Computed values

r2SCAN predicts that Ge1 Mg1 S1 Se3 Zn1 (No. 1) has a directional harmonic mean hole mass ⟨1/m$_h$*⟩⁻¹ of 0.482 m_e, a Voigt–Reuss–Hill shear modulus of 22.31 GPa, an aggregate Young's modulus Y (VRH) of 56.34 GPa, a maximum zone-centre phonon frequency ω$_{max}$ of the modelled cell of 359.4 cm^-1, a ΔE$_{mix}$ vs. I$\bar{4}$ MgZnGeS$_4$ and I$\bar{4}$ MgZnGeSe$_4$ of 3.268 meV atom⁻¹ and a VRH Poisson's ratio of 0.263.